Simulation summary

crystal  symmetry  functional  result
MoGe2  Pnma  DFT (r2SCAN)  interband ε2 (0.5 eV) 8.5; interband ε2 (0.75 eV) 8.4; interband ε2 (1 eV) 8.5; interband ε2 (1.25 eV) 8.6; interband ε2 (1.5 eV) 8.4; interband ε2 (2 eV) 11
Ti2PdCu  I4/mmm, No. 139  DFT (r2SCAN)  interband ε2 (0.5 eV) 78; interband ε2 (0.75 eV) 41; interband ε2 (1 eV) 31; interband ε2 (1.25 eV) 25; interband ε2 (1.5 eV) 19; interband ε2 (2 eV) 13
La3Ir3Ga8  Immm, No. 71  DFT (r2SCAN)  interband ε2 (3 eV) 18; interband ε2 (5 eV) 11
CaLaMg2Ge2  P-3m1, No. 164  DFT (r2SCAN)  interband ε2 (0.5 eV) 6.2; interband ε2 (0.75 eV) 11; interband ε2 (1 eV) 14; interband ε2 (1.25 eV) 14; interband ε2 (1.5 eV) 17; interband ε2 (2 eV) 16